According to HSE06, the (110) surface of MgGa2SnN4 in I-42m (ending in MgSnN2 over Ga2N2, from the bulk band edges) has a valence band maximum below the vacuum level of 5.57 eV.

At the HSE06 level, the (100) facet of monoclinic V2La5O12 in C2, #5 (terminated by 2 La over 4 O, from the bulk band edges) shows a valence band maximum below the vacuum level of 3.51 eV.